* TaMoO4 [I41md], element: Mo: PBEsol+U+V mean U by linear response 4.75 eV, mean V to the ligands by linear response 1.14 eV, d share of the valence-band top by PBEsol+U+V 50 %
* rubidium cobalt fluoride (RbCoF4) [Cmcm], element: Co: PBEsol+U+V mean U by linear response 5.99 eV, mean V to the ligands by linear response 1.27 eV, d share of the valence-band top by PBEsol+U+V 15 %
* copper mercury oxide (CuHgO2) [I41/a], element: Cu: PBEsol+U+V mean U by linear response 9.65 eV, mean V to the ligands by linear response 1.17 eV, d share of the valence-band top by PBEsol+U+V 9 %
* MnPdF4 [Pmn21], element: Pd: PBEsol+U+V mean U by linear response 5.69 eV, mean V to the ligands by linear response 1.10 eV, d share of the valence-band top by PBEsol+U+V 50 %
* Rb3CrO4 [P21], element: Cr: PBEsol+U+V mean U by linear response 6.67 eV, mean V to the ligands by linear response 1.99 eV, d share of the valence-band top by PBEsol+U+V 31 %
* cobalt manganese fluoride (CoMnF4) [Cmmm], element: Mn: PBEsol+U+V mean U by linear response 5.72 eV, mean V to the ligands by linear response 1.02 eV, d share of the valence-band top by PBEsol+U+V 52 %
* LiSrCrF6 [P-31c], element: Cr: PBEsol+U+V mean U by linear response 5.74 eV, mean V to the ligands by linear response 2.13 eV, d share of the valence-band top by PBEsol+U+V 55 %
* lanthanum copper oxide (LaCu2O4) [C2/c], element: Cu: PBEsol+U+V mean U by linear response 10.97 eV, mean V to the ligands by linear response 1.19 eV, d share of the valence-band top by PBEsol+U+V 13 %
* rubidium copper nickel fluoride (Rb2CuNiF6) [C2], element: Cu: PBEsol+U+V mean U by linear response 8.65 eV, mean V to the ligands by linear response 1.05 eV, d share of the valence-band top by PBEsol+U+V 23 %
* rubidium silver manganese selenide (RbAgMn3Se4) [P2], element: Mn: PBEsol+U+V mean U by linear response 5.25 eV, mean V to the ligands by linear response 0.16 eV, d share of the valence-band top by PBEsol+U+V 21 %
* BeMnF4 [I41/amd], element: Mn: PBEsol+U+V mean U by linear response 5.60 eV, mean V to the ligands by linear response 1.18 eV, d share of the valence-band top by PBEsol+U+V 53 %
* barium iron oxide (BaFe2O4) [Ama2], element: Fe: PBEsol+U+V mean U by linear response 6.32 eV, mean V to the ligands by linear response 1.53 eV, d share of the valence-band top by PBEsol+U+V 14 %
* Fe2(SO4)2(OH)·H2O [P1], element: Fe: PBEsol+U+V mean U by linear response 7.19 eV, mean V to the ligands by linear response 1.19 eV, d share of the valence-band top by PBEsol+U+V 12 %
* cesium iron oxide (CsFeO2) [P63mc], element: Fe: PBEsol+U+V mean U by linear response 6.70 eV, mean V to the ligands by linear response 1.84 eV, d share of the valence-band top by PBEsol+U+V 8 %
* CsFeO8S2 [P-3], element: Fe: PBEsol+U+V mean U by linear response 6.85 eV, mean V to the ligands by linear response 1.47 eV, d share of the valence-band top by PBEsol+U+V 1 %
* lithium vanadium oxide (Li3V2O5) [P-1], element: V: PBEsol+U+V mean U by linear response 6.01 eV, mean V to the ligands by linear response 1.07 eV, d share of the valence-band top by PBEsol+U+V 47 %